DFT results

1. AgCuRe₂O₈ in #12: r²SCAN+rVV10 average Bader volume per Ag atom 24.9 Å^3, average Bader volume per Cu atom 10.5 Å^3, average Bader volume per Re atom 11.7 Å^3, average Bader volume per O atom 15.5 Å^3